DFT results

Calculations on an O atom (in a molecule with no bond to the surface; bonded to S; accepting 2 H bonds from O) of intact adsorbed MeSO3H on silanol-terminated SiO2 (α-cristobalite, (101) face) with 4.9 single ≡Si–OH sites per nm² (0.61 nm⁻² coverage) with HSE06 ΔSCF on r2SCAN+rVV10 geometries (remark: not checked against measurements) yield a core-level O 1s binding-energy shift (relative to O bonded to S in gaseous MeSO3H, 1.43 Å from its heavy neighbour) of -0.52 eV.
Calculations on La at the Hf position in polar orthorhombic HfO2 [Pca21] (charge +2, spin 3/2, about C1 symmetry, nucleus: O with 1 O at 2.08 Å, 2 Hf at 2.09 to 2.11 Å and 1 La at 2.31 Å, 5.19 Å from the atom with the most spin) with HSE06 hybrid DFT (remark: a lower, rearranged state exists; the ground state is unsure; the defect's images may have set the spin's place; the electron may be partly the host's own) yield a p contribution to the site's PAW-sphere spin magnetisation of 0.458 electrons.